When Mg3Co2Ga7 in C2/c (r2SCAN-optimized geometry with lattice parameters a < c < b) is calculated with r2SCAN + Boltzmann transport with a constant mean free path (remark: this method missed its lab check; the bands' parts of the mean Hall coefficient nearly cancel, so unequal scattering could change even its sign; so anisotropic that a polycrystal's value can lie far from the mean), the apparent carrier density from the size of the mean Hall coefficient at 295 K is 6.05 ×10²² cm⁻³ and the Hall mobility at 295 K per nm of mean free path is 0.499 cm²/(V s).
We ran r2SCAN with spin–orbit coupling + Boltzmann transport with a constant mean free path on Ba2Pd5Ge4 in Cmce (r2SCAN structure, axes c < a < b) (remark: the same calculation in r2SCAN missed its lab check; so anisotropic that a polycrystal's value can lie far from the mean) and found that its apparent carrier density from the size of the mean Hall coefficient at 295 K is 3.22 ×10²² cm⁻³ and its Hall mobility at 295 K per nm of mean free path is 0.651 cm²/(V s).
We ran r2SCAN with spin–orbit coupling + Boltzmann transport with a constant mean free path on HfCuGe2 in P4/nmm (r2SCAN structure) (remark: the same calculation in r2SCAN missed its lab check) and found that its apparent carrier density from the size of the mean Hall coefficient at 295 K is 1.49 ×10²² cm⁻³ and its Hall mobility at 295 K per nm of mean free path is 2.97 cm²/(V s).
When Heusler Rh2CuSn in Fm-3m (r2SCAN structure) is calculated with PBEsol + Boltzmann transport with a constant mean free path (remark: the same calculation in r2SCAN missed its lab check), the apparent carrier density from the size of the mean Hall coefficient at 295 K is 1.46 ×10²² cm⁻³ and the Hall mobility at 295 K per nm of mean free path is 3.15 cm²/(V s).